Calculated properties

XeNO<sub>3</sub>F in No. 14 by r2SCAN+rVV10 -> hole effective mass at 5° from the normal to the ab plane 7.2 m0, m*<sub>h</sub>,b 7.3 m0, hole band mass in a direction inclined at 5° to [100] 38 m0
La<sub>2</sub>Pu<sub>2</sub>O<sub>7</sub> in No. 227 by DFT-r2SCAN -> distance to the convex hull 19 meV/atom, energy of cohesion 6.72 eV atom⁻¹, density 8.44 g/cm³, heat of formation with spin-orbit effects included -3.637 eV atom⁻¹
YIr3P2 in C2/m by DFT-r2SCAN -> minimum Ir–P interatomic distance 2.24 Å, minimum Y–P interatomic distance 2.92 Å, minimum Y–Ir interatomic distance 2.97 Å
Sc<sub>6</sub>TeSe<sub>2</sub>S<sub>3</sub> in No. 12 by DFT-r2SCAN -> unscreened Drude plasma energy 3.05 eV, minimum unscreened ħω_p over polarizations 1.77 eV, lowest plasmon energy 18.71 eV, quasi-static Q<sub>LSPR</sub> (−ε<sub>1</sub>/ε<sub>2</sub>) at 633 nm 0.42, solar absorptance of an opaque sample 48 %, fraction of daylight transmitted by a 10-nm-thick film 53 %